DFT results

compound & space group & method & theoretical band gap [eV] \\
\hline
monoclinic Ti3SnO8 & No. 3 & HSE06 hybrid DFT & 4.06 \\